DFT results

| Compound | Symmetry | System | Theory | Remark | Result | lab value |
|---|---|---|---|---|---|---|
| WC-type TaN | - | under biaxial strain of -1.5% in the (0001) plane | SevenNet-0 (machine-learned potential) | - | minimum optical phonon frequency ω_min at the Γ point (imaginary modes negative) 430.6 cm-1 | - |
| Mo3Se5S | - | nanosheet | r2SCAN+rVV10 | doubtful | electron affinity 4.16 eV | - |
| perovskite SrCoO3 | - | - | PBE+U | - | DOS near EF (about ±0.2 eV) 0.501 states/eV per atom; spin polarization around the Fermi energy -57.83 %; maximum spin magnetic moment on a single atom 2.599 μB | ordered moment = 2.1 μB (cubic perovskite, polycrystal, for Co, electrochemical synthesis) |
| cubic double perovskite Sr2GaSbO6 | - | - | DFT (PBEsol) | doubtful | hole effective mass mh* harmonically averaged over directions 0.955 m0 | - |
| Ti2NbCo2Al3 | Pmm2 | - | DFT (PBE) | - | V/N 14.6 Å3/atom | - |
| Cu3NbTe2S2 | Cmm2 | on the lattice of Cu3NbSe2S2 | DFT (r2SCAN) | - | hole effective mass mh* harmonically averaged over directions 0.410 m0 | - |
| orthorhombic Sn3SiO8 | #65 | - | DFT (LDA) | - | effective mass of electrons 0.21 m0 | - |
| WSeTe | - | sheet | DFT (PBEsol) | doubtful | ionization potential 4.67 eV | - |
| TiTa2NbO8 | Cmmm | - | MACE-MPA-0 (machine-learned potential) | - | minimum optical phonon frequency ω_min at the Γ point (imaginary modes negative) 89.52 cm-1 | - |
| orthorhombic Hf2ZrTaO8 | #38 | - | DFT (PBEsol) | - | V/N 10.8 Å3/atom | - |
| tetragonal CoIn3 | #136 | +1.5% (001) biaxial strain, out-of-plane dimension fixed | SCAN | - | DOS near EF (about ±0.4 eV) 0.418 states/eV per atom | - |
| rock-salt GaAs | - | - | PBE+D4 | - | compression modulus 83 GPa | GaAs (F-43m): bulk modulus = 74.8 GPa (single crystal, 300 K, from single-crystal elastic constants) |
| TaNbP2 | Pc | +1.5% biaxial strain in the (001) plane | SevenNet-0 (machine-learned potential) | - | V/N 16.3 Å3/atom | - |
| tetragonal HfZrGe2O8 | #119 | - | DFT (r2SCAN) | - | hole effective mass mh* harmonically averaged over directions 2.371 m0 | - |
| Bi2Te3 | - | nanosheet, +2.25% in-plane biaxial strain | PBE+D4 | - | strain energy Es 7.040 meV atom⁻¹; avg. in-plane σ2D (tension > 0) 1.468 N/m | - |
| orthorhombic Sc3CoB2C2 | #44 | under biaxial strain of +0.5% in the (010) plane | DFT (PBEsol) | - | longest Co–X distance (X = first-shell neighbor) 2.071 Å; ε⊥ (normal to the (010) plane) -0.498 % | - |
| NaLaSn2O6 | P4/mmm | - | PBE+D3 | - | theoretical band gap 1.10 eV | - |
| tetragonal CeRhCd2In3 | #115 | under biaxial strain of +3% in the (100) plane | PET-OMat-S (machine-learned potential) | - | strain energy Es 14.34 meV atom⁻¹; avg. in-plane stress (+ = tension) 2.923 GPa | - |
| monoclinic TiCo2PtSi4 | #6 | -2% [100] uniaxial strain | DFT (PBE) | - | DOS near EF (about ±0.2 eV) 0.586 states/eV per atom; strain energy Es 1.540 meV atom⁻¹; uniaxial stress (+ tensile, − compressive) -1.555 GPa | - |
| Hg2Mg4Se3Te3 | P3m1 | - | DFT (PBEsol) | - | V/N 30.3 Å3/atom | - |
| orthorhombic HfCrN2 | #25 | - | PET-OMat-S (machine-learned potential) | - | V/N 10.0 Å3/atom | - |
| rhombohedral NiClI | #160 | pressure: 1 GPa | DFT (LDA) | - | maximum spin magnetic moment on a single atom 1.118 μB | - |
| tetragonal Cs2CuSbBr6 | #123 | - | PET-OMAD-S (machine-learned potential) | - | compression modulus 27 GPa | - |
| trigonal Hf3ZrNb2N6 | #156 | under biaxial strain of +2.4% in the (0001) plane | DFT (r2SCAN) | doubtful | strain energy Es 18.41 meV atom⁻¹ | - |